First-principles data

With optB88-vdW//r²SCAN+rVV10, we obtain for the reaction [C6H5N]H* + MoO2Cl2 → [C6H5N]MoO2Cl* + HCl at a full inhibitor layer of aniline (bound by aniline → C6H6N* + H*; 1.4 per nm²) on dried amorphous SiO2, with strained, exposed Si and 1.4 free OH per nm² (1.45 nm² cell) (remark: not checked against measurements; one patch of a glass that a learned potential made; the slab has a lower form) an energy of the transition state with respect to the separated reactants of 0.39 eV, a ΔE‡ (from the adsorbed state) of 1.18 eV, a reaction energy to the adsorbed products, relative to the separated reactants of -0.11 eV and a ΔE, separated reactants → separated products of 0.29 eV.